First-principles data

Compound, Space group, System, Method, Remark, Result, measured
WAsBi, I4/mmm, -, r2SCAN+rVV10, -, formation energy 0.2 eV/atom, -
Ni3AgSn2Sb, Cm, at 16 GPa, DFT (PBEsol), -, V/N 15 Å³/atom, -
MgMnSi, P4/nmm, -, OFR2, -, electronic density of states near the Fermi level (within about 0.2 eV) 0.524 states/eV per atom; spin polarisation in the vicinity of the Fermi level -23.70 %; max. atomic spin moment m_s 2.053 μB, -
Li2Ba2PBi, P-6m2, -, WC, doubtful: it includes the strain energy of another functional's geometry, formation energy -0.9 eV/atom, -
C8H6O4S2W, P-1, -, r2SCAN+D3(BJ), -, m_h* (harmonic average over directions) 3.801 m_0, -
La5ScP6, C2/m, -, r2SCAN meta-GGA, -, volumetric mass density 4.851 g/cm^3; average nearest-neighbor distance 2.905 Å; a 7.296 Å; lattice parameter b 12.63 Å; c-axis lattice parameter 7.292 Å; cell angle beta (conventional cell) 109.5 °, -
NbWGe2Si2, C2/m, at 10 GPa, r2SCAN meta-GGA, -, electronic density of states near the Fermi level (within about 0.2 eV) 0.232 states/eV per atom, -
C4H4Cl2, P-1, at 4.5 GPa, HSE06+D3, -, calculated minimum vertical band gap 3.063 eV; m_h* (harmonic average over directions) 1.736 m_0, -
Sr3TiSiO7, I4mm, -, r2SCAN meta-GGA, -, formation energy -3.2 eV/atom, -
LaMn2Si2C, P4/mmm, spins ferromagnetic, TM, -, calculated energy band gap 0.0 eV, -
ordered In0.75Ga0.25P, Amm2, +1.5% biaxial strain in the (001) plane, GLLB-SC, -, m_h* (harmonic average over directions) 0.209 m_0, -
Ba2CuSi2O7, P-421m, at 2 GPa, AK13, -, net spin moment 0.1 μ_B/atom, -
La3RuSi, Pm-3m, -, PET-OMAD-S (machine-learned potential), without LO-TO splitting, highest-frequency Γ mode without LO–TO splitting 119 1/cm, -
ordered PbNb0.5Ta0.5O3, P4/mmm, at 12 GPa, r2SCAN-L, -, V/N 13 Å³/atom, -
TiNb3CN3, P3m1, -3.6% uniaxial strain along [11-20], MS2, -, electronic density of states near the Fermi level (within about 0.2 eV) 0.384 states/eV per atom, -
PtNi7, P-6m2, on the lattice of CoNi7, r2SCAN meta-GGA, -, net spin moment 0.7 μ_B/atom, -
ScAgCuAl, F-43m, -, PET-OMat-S (machine-learned potential), -, longitudinal wave velocity of the polycrystalline aggregate 4.816 km/s; S-wave velocity of the polycrystalline material 2.279 km/s; θ_D from elastic constants 299.9 K, -
CuPtNi2Al2, Amm2, -, HSE06 hybrid DFT, doubtful: it includes the strain energy of another functional's geometry, formation energy -0.6 eV/atom, -
wurtzite ZnSe, P63mc, -2.25% uniaxial strain along [1-100], optB88-vdW, -, "m_h* (harmonic average over directions) 0.243 m_0; E_strained − E_unstrained 2.625 meV per atom; uniaxial stress (+ tensile, − compressive) -1.585 GPa", "unstrained ZnSe (zincblende, F-43m): hole mass = 0.6 m_e (300 K)"
Fe5Co2, C2/m, +3% uniaxial strain along [010], DFT (PBEsol), -, "electronic density of states near the Fermi level (within about 0.2 eV) 0.685 states/eV per atom; spin polarisation in the vicinity of the Fermi level -19.68 %; max. atomic spin moment m_s 2.550 μB; E_strained − E_unstrained 5.565 meV per atom; uniaxial stress (+ tensile, − compressive) 5.273 GPa", -
purple plague (AuAl2), Fm-3m, -2% biaxial strain in the (111) plane, HSEsol, -, electronic density of states near the Fermi level (within about 0.2 eV) 0.256 states/eV per atom; average Fermi velocity 12.31 10⁵ m/s, -
La4AgZn2Al, C2/m, C2/m order, WC, doubtful: it includes the strain energy of another functional's geometry, formation energy -0.2 eV/atom, -
Mg2GaBiO6, R3, -, DFT (PBEsol), -, θ_D from elastic constants 526.0 K, -
BaSrTiRuO6, F-43m, +4.5% uniaxial strain along [111], r2SCAN+D3(BJ), -, net spin moment 0.2 μ_B/atom, -